the reaction Ru(acac)2(CO)2* → Ru(CH3C(O)CHC(CH2)O)(acac)(CO)2* + H* on Ru(10-15) precovered with 1.2 acac per nm², 1.69 nm² cell, acac: acetylacetonate by harmonic transition-state theory on rev-vdW-DF2 (remark: this method missed its lab check on clean surfaces' barriers; any barrier to entering the layer is left out; may be too fast, as any rise to the separated fragments isn't counted) → log10 γ (reaction probability per gas-phase collision with the surface, no blocking by the layer, 300 °C) 0.0
IrCl3(a) → IrCl2(a) + Cl(a) on the Ir(111) surface with a preadsorbed silicon density of 7.8 atoms/nm², 1.03 nm² cell by harmonic transition-state theory on optB88-vdW//rev-vdW-DF2 (remark: the same calculation in rev-vdW-DF2 missed its lab check on clean surfaces' barriers; the surface itself rearranges; may be too fast, as any rise to the separated fragments isn't counted) → log10 of the reactive uptake coefficient per gas-surface collision at T = 300 °C 0.0
reaction MoHCp(CO)3* → MoCp(CO)3* + H* on Mo(110) precovered with 1.7 (Cp) per nm², 1.75 nm² cell by harmonic transition-state theory on optB88-vdW//rev-vdW-DF2 (remark: the same calculation in rev-vdW-DF2 missed its lab check on clean surfaces' barriers; may be too fast, as any rise to the separated fragments isn't counted) → log10 γ (reaction probability per gas-phase collision with the surface, no blocking by the layer, 300 °C) 0.0